At the r2SCAN meta-GGA level, the 13 non-hydroxyl O atoms (those within 4 Å of the defect) at interstitial H (charge +1; as a hydroxyl; nearest metals Zn at 2.2 Å, In at 2.6 Å, Ga at 2.7 Å, In at 2.8 Å and Ga at 2.9 Å) in InGaZnO4 in the amorphous state (remark: not checked against measurements; a learned potential made the glass; without the cell's charged background, about 0.2 eV higher per unit of positive charge) shows a mean initial-state O 1s binding-energy shift (relative to the same atoms without the defect) of -0.01 eV.
At the r2SCAN meta-GGA level, the 12 O atoms (those within 4 Å of the defect) at an O vacancy (charge 0; the missing O was bonded to 1 In and 2 Zn; nearest metals In at 1.2 Å, Zn at 2.3 Å, Zn at 2.4 Å, In at 3.0 Å and Zn at 3.1 Å) in a-In–Ga–Zn–O with cation ratio In:Ga:Zn = 2:1:3 (remark: not checked against measurements; a learned potential made the glass; includes a lasting rearrangement of the glass) shows a mean initial-state O 1s binding-energy shift (relative to the same atoms without the defect) of 0.06 eV.
At the r2SCAN meta-GGA level, the 13 O atoms (those within 4 Å of the defect) at an O vacancy (charge +2; the missing O was bonded to 1 In and 3 Zn; nearest metals Zn at 2.0 Å, Zn at 2.0 Å, Zn at 2.3 Å, In at 2.7 Å and In at 3.3 Å) in amorphous In-Zn oxide (In:Zn = 2:1) (remark: not checked against measurements; a learned potential made the glass; without the cell's charged background, about 0.2 eV higher per unit of positive charge) shows a mean initial-state O 1s binding-energy shift (relative to the same atoms without the defect) of 0.23 eV.
According to r2SCAN meta-GGA, the 12 non-hydroxyl O atoms (those within 4 Å of the defect) at interstitial H (charge -1; as a hydroxyl; nearest metals Zn at 2.3 Å, Ga at 2.4 Å, Zn at 2.9 Å, In at 2.9 Å and Ga at 3.0 Å) in a-In–Ga–Zn–O with cation ratio In:Ga:Zn = 1:2:1 (remark: not checked against measurements; a learned potential made the glass; metals trap two of the electrons, and in HSE06 such forms are almost never as stable as charge +1; includes a lasting rearrangement of the glass; without the cell's charged background, about 0.2 eV higher per unit of positive charge) has a mean initial-state O 1s binding-energy shift (relative to the same atoms without the defect) of -0.02 eV.
At the PBEsol on r2SCAN geometries level, the model's 14 O atoms bonded to one Al and one Ta in the amorphous Al2O3 in a stack of amorphous Al2O3 between TaN(001) electrodes with 4.8 more O per nm² (remark: atoms' shifts narrowly missed their lab check; one small model of the interface; the stack has a lower, rebuilt form; the shift's zero is unsure by a few tenths of an eV) shows a mean initial-state O 1s binding-energy shift (relative to the mean line 3 to 5.5 Å from the metal in the amorphous Al2O3) of 0.02 eV, a lowest initial-state O 1s binding-energy shift (relative to the mean line 3 to 5.5 Å from the metal in the amorphous Al2O3) of -0.29 eV and a highest initial-state O 1s binding-energy shift (relative to the mean line 3 to 5.5 Å from the metal in the amorphous Al2O3) of 0.73 eV.
According to r2SCAN meta-GGA, the 12 O atoms (those within 4 Å of the defect) at an O vacancy holding one H (charge +1; as H on metal; the missing O was bonded to 4 In; nearest metals In at 2.1 Å, In at 2.1 Å, In at 2.4 Å, In at 2.5 Å and In at 3.6 Å) in a-InZnO (In:Zn = 1:1) (remark: not checked against measurements; a learned potential made the glass; without the cell's charged background, about 0.2 eV higher per unit of positive charge) has a mean initial-state O 1s binding-energy shift (relative to the same atoms without the defect) of 0.15 eV.
At the r2SCAN meta-GGA level, the 12 O atoms (those within 4 Å of the defect) at an O vacancy (charge 0; the missing O was bonded to 2 In, 1 Ga and 1 Zn; nearest metals Zn at 1.7 Å, Ga at 1.7 Å, In at 2.6 Å, In at 3.0 Å and In at 3.7 Å) in a-In–Ga–Zn–O with cation ratio In:Ga:Zn = 3:2:1 (remark: not checked against measurements; a learned potential made the glass) shows a mean initial-state O 1s binding-energy shift (relative to the same atoms without the defect) of -0.02 eV.
According to r2SCAN meta-GGA, the 10 O atoms (those within 4 Å of the defect) at interstitial H (charge -1; as H on metal; nearest metals Zn at 1.6 Å, In at 1.9 Å, In at 2.4 Å, In at 3.1 Å and In at 3.2 Å) in amorphous In-Ga-Zn oxide (In:Ga:Zn = 4:2:3) (remark: not checked against measurements; a learned potential made the glass; usually not the lowest form at this charge; includes a lasting rearrangement of the glass; without the cell's charged background, about 0.2 eV higher per unit of positive charge) has a mean initial-state O 1s binding-energy shift (relative to the same atoms without the defect) of 0.01 eV.